Computed values

Formula; Symmetry; System; Functional; Remark; Result
4H-SiC(1-100)/SiO2 interface structure; -; "C atom (bonded to 3 Si at 1.79 Å; 0.0 Å from the defect's centre; 1.2 Å into the 4H-SiC from the interface) at a C dangling bond (backed by three Si) (charge -1; 1.2 Å into the 4H-SiC from the interface) in a stack"; r2SCAN ΔSCF on HSE06 geometries; "atoms' shifts narrowly missed their lab check; one small model of the interface"; ΔE_B(C 1s) relative to the same atom in the defect-free system -2.39 eV
amorphous Si3N4 with surface densities of 4.3 NH2 and 4.3 NH per nm²; -; "reaction N-H* + HfCp(NMe2)3 → N-Hf(C5H5)(NMe2)2* + HNMe2 (HfCp(NMe2)3 = (cyclopentadienyl)tris(dimethylamido)hafnium) at a full inhibitor layer of butylamine (bound by BuNH2 → C4H11N*; 1.7 per nm²), 1.16 nm² supercell"; rev-vdW-DF2//r2SCAN+rVV10; "not checked against measurements; a spectator ligand has slipped on or left its metal; its edge-sharing tetrahedra may be unusually reactive; one patch of a glass that a learned potential made; the slab has a lower form"; reaction energy from the separated reactants to the adsorbed products -0.33 eV
Si4O5N2 layer on the (001) surface of silicon; -; "Si dangling bond (backed by three Si, a centre of the Pb family) with added F (charge 0; 0.9 Å into the Si from the interface; nearest its centre are F at 0.8 Å, Si at 0.8 Å and Si at 2.5 Å) in a stack"; PBEsol on HSE06 geometries; "atoms' shifts narrowly missed their lab check; one small model of the interface"; "initial-state Si 2p binding energy shift due to the defect, for a single atom 3.9 Å from the defect centre 0.03 eV; initial-state Si 2p binding energy shift due to the defect, for a single atom 4.0 Å from the defect centre 0.01 eV; initial-state N 1s binding energy shift due to the defect, for a single atom 4.0 Å from the defect centre 0.00 eV"
HCN adsorbed on the W(110) surface; -; -; rev-vdW-DF2; this method missed its lab check on binding energies; "Gibbs free energy change on adsorption (harmonic) at 200 °C and 10 Pa -2.36 eV; Gibbs free energy change on adsorption (harmonic) at 300 °C and 10 Pa -2.10 eV; Gibbs free energy change on adsorption (harmonic) at 400 °C and 10 Pa -1.84 eV"
amorphous InGaZnO4 of low density (5.24 g/cm³); -; "O atom (neighbours Ga at 1.93 Å (which has 4 O), In at 2.20 Å (5 O), In at 2.26 Å (5 O), In at 2.28 Å (5 O); 2.64 Å from the defect) at an O vacancy holding one H (charge -1; as H on metal; the missing O was bonded to 2 In and 1 Ga; nearest metals Ga at 1.8 Å, In at 2.2 Å, In at 2.5 Å, Ga at 3.2 Å and In at 3.5 Å)"; r2SCAN ΔSCF; "not checked against measurements; a learned potential made the glass; metals trap two of the electrons, and in HSE06 such forms are almost never as stable as charge +1; includes a lasting rearrangement of the glass; without the cell's charged background, about 0.2 eV higher per unit of positive charge"; O 1s core-level binding energy shift relative to the O average in the defect-free film 0.45 eV
amorphous 2:1:2 indium-gallium-zinc oxide; -; Zn atom (bonded to 4 O at 1.89 to 1.99 Å), non-defective cell, melt-quench realization 4; HSE06 on r2SCAN geometries; "such values missed their lab check; a learned potential made the glass"; QCC C_Q for Zn-67 22.5 MHz
Pt(CO)(a) → Pt(a) + CO(a) on the Si-terminated PtSi(011) slab (bulk axes b < a < c); -; -; rev-vdW-DF2; this method puts whole depositions too far uphill; energy of reaction with all species adsorbed separately 1.42 eV
diamond cubic elemental silicon; -; iridium at a substitutional site, q = +1; DFT (r2SCAN); -; onsite force constant Φ_ii of the iridium atom along any direction 18.2 eV/Å²
amorphous SiO2 with 4.1 OH/nm²; -; "reaction [C4H10O2Si]H* + MoO2Cl2 → [C4H10O2Si]MoO2Cl* + HCl at a full inhibitor layer of butyltrihydroxysilane (bound by Si(nBu)(OH)3 + H* → SiC4H11O2* + H2O; 2.8 per nm²), 1.45 nm² supercell"; rev-vdW-DF2//r2SCAN+rVV10; "not checked against measurements; one patch of a glass that a learned potential made; the slab has a lower form"; "transition-state energy relative to the separated reactants -0.07 eV; ΔE‡ (from the adsorbed state) 0.73 eV; reaction energy from the separated reactants to the adsorbed products -0.25 eV; energy of the separated products relative to the separated reactants -0.02 eV"
Y_Hf–V_O pair at the 180° (010) DW in polar o-phase HfO2 (Pca2_1); -; Pbca-like wall with tetragonal mode reversed and polar layers in registry, q = +1, defect pair at (0, 0, 0) and (0.25, -0.25, -0.25) in the nonpolar parent cell, 3-fold coordinated O site, one pair per 53 Å² of wall; r2SCAN on r2SCAN+rVV10 geometries; "not checked against measurements; the defect partly reverses its neighbours; the defect changes its form as the wall passes; a layer can be half reversed, so the wall's places are only nominal; uncorrected for its images' field, which can attract the wall"; E_b to the domain wall (positive if attractive) -0.057 eV
reaction Ru(dmpd)* + O* → Ru(CH3C(CH2)CHC(CH2)CH2)* + OH* on Ru(10-15); -; dmpd: 2,4-dimethylpentadienyl; r2SCAN+rVV10//rev-vdW-DF2; this method puts whole depositions too far uphill; energy of reaction with all species adsorbed separately 0.16 eV
pair of neutral V and Kr atoms in vacuum; -; pair energy minus the sum of the isolated-atom energies, lowest state found; scalar-relativistic ωB97M-V; not checked against measurements; "interatomic potential at 0.6 Å 803.9 eV; interatomic potential at 0.7 Å 493.8 eV; interatomic potential at 0.8 Å 310.2 eV; interatomic potential at 0.9 Å 196.2 eV; interatomic potential at 1 Å 127.1 eV; interatomic potential at 1.1 Å 84.13 eV"
amorphous 4:1:1 indium-gallium-zinc oxide; -; "In atom (neighbours O at 2.07, 2.16, 2.18, 2.23 and 2.27 Å; nearest metal In at 3.19 Å; 2.17 Å from the defect) at an O vacancy (charge +1; the missing O was bonded to 4 In; nearest metals In at 2.2 Å, In at 2.2 Å, In at 2.3 Å, In at 2.7 Å and In at 3.8 Å)"; LAK on r2SCAN geometries; "not checked against measurements; a learned potential made the glass; it may ionize in a larger cell; the isotropic part lacks core polarization; this form is never the stable one in HSE06"; "A_iso(¹¹⁵In) 683 MHz; smallest-magnitude principal value of the ¹¹⁵In hyperfine tensor 662 MHz; intermediate-magnitude principal value of the ¹¹⁵In hyperfine tensor 663 MHz; ¹¹⁵In hyperfine interaction along the principal axis of strongest coupling 724 MHz"
hydrogen-covered silicon (001)-2×1 surface with a single subsurface antimony atom immediately under the reacting site; -; reaction H* + H* → H2(g) (recombinative desorption) at neighbouring atoms of two dimers in one row (Si-H and Si-H), 2.36 nm² surface cell; transition-state theory on r2SCAN+rVV10; "this method missed its lab check on barriers; its electronic state is in doubt"; "decadic logarithm of the kinetic constant for passing over the barrier, k in s⁻¹, at 400 °C 2.3; decadic logarithm of the kinetic constant for passing over the barrier, k in s⁻¹, at 600 °C 4.8; decadic logarithm of the kinetic constant for passing over the barrier, k in s⁻¹, at 800 °C 6.4; decadic logarithm of the kinetic constant for passing over the barrier, k in s⁻¹, at 1000 °C 7.5"
the Au adatom on Al-terminated fluorite AuAl2(111); -; ideal cut, lowest-energy termination; PBEsol + transition-state theory with r2SCAN vibrations; "the same calculation in r2SCAN missed its lab check on pure metals' adatoms; this ideal face wouldn't be stable in equilibrium"; "log10 D_defect (cm²/s) at 300 °C -10.9; common logarithm of the surface mass-transport product δD (cm³/s) in stoichiometric material at 100 °C -27.9; common logarithm of the surface mass-transport product δD (cm³/s) in stoichiometric material at 300 °C -21.8; common logarithm of the surface mass-transport product δD (cm³/s) in stoichiometric material at 400 °C -20.1"
gas-phase dissociative electron attachment e⁻ + BF3(NCMe) → BF3⁻ + MeCN; -; NCMe: acetonitrile; r2SCAN-D4//ωB97X-D3(BJ); not checked against measurements; thermochemical onset at 0 K 0.74 eV
amorphous 1:3:2 indium-gallium-zinc oxide; -; "O atom (bonded to 1 In, 1 Ga and 2 Zn; to 1 In, 1 Ga and 1 Zn without the defect; 3.08 Å from the defect) at an O vacancy (charge 0; the missing O was bonded to 1 In and 2 Ga; nearest metals Ga at 1.5 Å, Ga at 1.6 Å, In at 2.7 Å, Zn at 3.3 Å and In at 3.5 Å)"; DFT (r2SCAN); "not checked against measurements; a learned potential made the glass; with the core hole its sign may differ"; "initial-state O 1s core-level shift (CLS) from the mean O binding energy in the defect-free film -0.24 eV; initial-state contribution to the O 1s binding energy shift, referenced to the same atom with no defect present -0.12 eV"
hydrogenated amorphous carbon (a-C:H) with 36% H (modelled as C96H54); -; one CO molecule, at one cell's lowest site, centred 2.64 Å from the nearest atom of the undisturbed glass, closest contact O to H 2.67 Å; rev-vdW-DF2 on r2SCAN+rVV10 geometries; "not checked against measurements; the glass is a bond-switching model; for the intact gas, which may also react with the glass"; dissolution energy (referenced to the free gas, negative if favorable) -0.31 eV
HfN; Fm-3m; Ta on Hf's site; RPBE on r2SCAN geometries; not checked against measurements; Ta impurity formation energy, referenced to bulk Ta and bulk Hf 1.57 eV
tetragonal germanium(IV) oxide; -; gallium substituting for germanium, charge state -1, free-carrier scattering neglected, defect concentration 1 × 10²⁰ cm⁻³, directionally averaged; PBEsol (partly with r2SCAN force constants) + T-matrix and Boltzmann transport; "the same calculation in r2SCAN missed its lab check on dopants that give free carriers; the defect's scattering is probably a little low"; "lattice thermal conductivity reduction at room temperature 3.8 %; excess thermal resistivity at room temperature 0.87 m K/kW"
pair of neutral P and Cr atoms in vacuum; -; lowest-lying state found, central collision (b = 0), energy in the centre-of-mass frame; scalar-relativistic CCSD(T); "not checked against measurements; less sure, as one determinant describes the pair poorly"; minimum internuclear distance at a collision energy of 30 eV 1.164 Å
amorphous In-Ga-Zn oxide (In:Ga:Zn = 2:3:1); -; "O atom (bonded to 2 In and 1 Ga; 3.78 Å from the defect) at interstitial H (charge -1; as a hydroxyl; nearest metals Ga at 2.5 Å, Ga at 2.7 Å, In at 2.8 Å, In at 3.0 Å and Ga at 3.2 Å)"; HSE06 on r2SCAN geometries; "such values missed their lab check; a learned potential made the glass; it may ionize in a larger cell; metals trap two of the electrons, and in HSE06 such forms are almost never as stable as charge +1"; ¹⁷O NMR quadrupolar coupling parameter C_Q 5.59 MHz
gas-phase dissociative ionization e⁻ + BH(OtBu) → B(OtBu) + H⁺ + 2 e⁻; -; -; ωB97M-V//ωB97X-D3(BJ); not checked against measurements; thermochemical onset at 0 K 15.63 eV
Si(OH)3–OSiH3 + H2O (aqueous Si–O cleavage assisted by H3PO4, SiO2 cluster model); -; 3 additional explicit water molecules, 1 M etchant, associative pathway, not the lowest path found; DLPNO-CCSD(T)/CBS//B3LYP-D4 plus ωB97M-V/SMD solvation; this method missed its lab check; Gibbs free energy barrier at 25 °C (largest rise from the reactants or any preceding minimum) 95.5 kJ/mol